Computed values

With r²SCAN on r²SCAN+rVV10 geometries, we obtain for a C atom (in CH3; bonded to 3 H, and to Si of the surface) of reacted HfCp2Me2 (split into C11H13Hf (on O) and CH3 (on Si)) on dried a-SiO2 with strained, exposed Si atoms and 1.4 free OH groups per nm² (areal coverage of 0.69 per square nanometer) (remark: one small patch, and a learned potential made the glass; the surface is metastable, as it has a lower form; other products may be lower) a net Bader charge of the carbon atom in the ground state of -0.81 e, a Bader charge of C with the core hole (hole charge included) of -1.44 e and a number of electrons gained by the adsorbate on core-hole formation from Bader analysis, which overestimates the charge transfer of 0.20.